According to HSE06 on r2SCAN+rVV10 geometries, 2H-MoSe₂ (space group P63/mmc) with Os replacing 4.17% of the Mo atoms (6.7×10²⁰ cm⁻³) (no SOC, bulk layered, periodic neutral dopants at the undoped r2SCAN+rVV10 lattice constants, mm2 site) (remark: not checked against measurements; another form is close in energy, and other methods may prefer it) has a calculated mean in-gap impurity-band position ⟨EIB⟩ − E_VBM of 0.40 eV, a calculated low-energy edge of the impurity band in the forbidden gap, measured from the VB top of 0.28 eV, a calculated upper edge of the in-gap impurity band relative to the VBM of 0.47 eV, an electron filling of the in-gap dopant band of 100 %, an in-gap IB weight on Os of 19 % and a combined contribution of the sites adjacent to the Os dopant to the in-gap defect band of 11 %.
At the LAK on r2SCAN geometries level, C2/m β-Ga₂O₃ with 1.67% La substitution on the Ga sublattice (6.3×10²⁰ dopants/cm³) (periodic supercell, dopant charge state q = 0, site next to 6 O, undoped r2SCAN cell parameters, SOC not included) (remark: not checked against measurements) shows a calculated mean in-gap impurity-band position ⟨EIB⟩ − E_VBM of 0.08 eV, a calculated low-energy edge of the impurity band in the forbidden gap, measured from the VB top of 0.07 eV, a calculated upper edge of the in-gap impurity band relative to the VBM of 0.10 eV, an electron filling of the in-gap dopant band of 100 %, an in-gap IB weight on La of 6 % and a combined contribution of the sites adjacent to the La dopant to the in-gap defect band of 45 %.